1. gas-phase dissociative electron attachment e⁻ + Ge(OEt)2 → Ge(OEt)⁻ + OEt: r²SCAN-D4//ωB97X-D3(BJ) (remark: not checked against measurements; a structure keeps a stray imaginary mode) thermochemical reaction threshold ΔE(0 K) 2.94 eV